Calculated properties

1. 2H-MoS2 (P63/mmc, no. 194), complex of a C-for-S substitution and a Ti-for-Mo substitution, 2H polytype, at the measured lattice, charge -1, Cs symmetry: RPBE ⟨d(C–Mo)⟩ over 2 Mo neighbors of the defect C 2.010 Å